compound & symmetry & system & method & remark & formation energy [eV] \\
\hline
Pd3Ag2S & P4132 & neutral Ag-on-Pd antisite, 24-atom cell, from the pure elements & MACE-MPA-0 (machine-learned potential) & - & 0.7 \\
orthorhombic KMgAgSe$_{2}$ & Cmme, no. 67 & K$_{Ag}^{0}$ defect, 30-atom cell, from the pure elements & N12 & - & -0.9 \\
rhombohedral Th$_{3}$N$_{4}$ (trithorium tetranitride) & R-3m, no. 166 & Va$_{Th}^{0}$ defect (6-fold site), 28-atom cell, N-rich & r2SCAN & doubtful & 6.2 \\
orthorhombic Mg$_{4}$LaZn & Pmma, no. 51 & Mg$_{Zn}^{0}$ defect, 24-atom cell, from the pure elements & HSE06 & doubtful: it includes the strain energy of another functional's geometry & 0.8 \\
tetragonal Zr$_{2}$Pd$_{2}$Ag$_{2}$InAl & P-4m2, no. 115 & Va$_{Al}^{0}$ defect, 32-atom cell, from the pure elements & WC & doubtful: it includes the strain energy of another functional's geometry & 3.1 \\
orthorhombic RbCa$_{2}$Cl$_{5}$ & Immm, no. 71 & Cu$_{i}^{0}$ defect, 32-atom cell, from the pure elements & r2SCAN & - & 3.6 \\
rhombohedral Ga$_{3}$Al$_{5}$P$_{8}$ & R3m, no. 160 & Va$_{Ga}^{0}$ defect (site 3 of 3), 48-atom cell, from the pure elements & r2SCAN & - & 5.0 \\
V7Ru & Im-3m & neutral V-on-Ru antisite, 32-atom cell, Ru-rich & SevenNet-l3i5 (machine-learned potential) & - & -0.6 \\